Crystal; System; Functional; Remark; Integrated IR absorption intensity per cell, polarised along the surface normal [km/mol]
α-cristobalite SiO2(101) surface with 4.9 single silanol groups per nm²; "band of the bend of CH bonded to two C and Ru (mixed with the skeletal bend at CH bonded to two C and Ru; the 5th highest in wavenumber of 8 such; one mode per cell) at the reacting site after the step Ru(chd)(CO)3 → Ru(chd)(CO)2* + CO (chd = 1,3-cyclohexadiene), simulation cell of 1.6 nm²"; r2SCAN+rVV10; "not checked against measurements; the product may have lower forms"; 6.5